Simulation summary

SnGe2SiO8 [Cmm2] was studied in HSEsol, where its calculated E_g (direct) equals 3.994 eV.
Ru4Ge3Si [R3] (ε_biax = +1% in the (0001) plane) was studied in PBEsol, where its strain energy equals 3.187 meV/atom and its ⟨σ_∥⟩ (tension positive) equals 4.040 GPa.
Within r2SCAN, Ti2TaNbRu4 [P4/mmm] is found to have a volume per atom of 15.1 Å^3/atom.
MnPtIn [P6_3/mmc] was studied in PBE (remark: doubtful), where its density ρ equals 11.52 g/cm^3.